* La<sub>3</sub>Zn<sub>3</sub>Ga<sub>2</sub> (#63): r²SCAN+rVV10 net magnetic moment 0.00 μB per atom
* Mo<sub>2</sub>GaC MAX phase: revTPSS net magnetic moment 0.00 μB per atom
* Mg<sub>4</sub>VO<sub>5</sub> (#166): r²SCAN net magnetic moment 0.00 μB per atom
* Zr5Si2As2 (Cmce): r²SCAN net magnetic moment 0.00 μB per atom
* calcium selenate (#88): r²SCAN net magnetic moment 0.00 μB per atom
* Ba<sub>3</sub>CaZn<sub>2</sub> (#99): PBEsol net magnetic moment 0.00 μB per atom
* K<sub>4</sub>Au<sub>7</sub>Ge<sub>2</sub> (#166): r²SCAN net magnetic moment 0.00 μB per atom
* ScNi<sub>2</sub>Ge<sub>3</sub> (#139): r²SCAN net magnetic moment 0.00 μB per atom
* W<sub>5</sub>FeB<sub>18</sub> (#156): r²SCAN net magnetic moment 0.08 μB per atom
* Zr<sub>2</sub>CoCuGe<sub>2</sub> (#26): r²SCAN net magnetic moment 0.00 μB per atom
* Sr2MgTeO6 (I4/m): r²SCAN+rVV10 net magnetic moment 0.00 μB per atom
* Mg<sub>8</sub>Hg<sub>7</sub>SnO<sub>16</sub> (#12): B3LYP net magnetic moment 0.00 μB per atom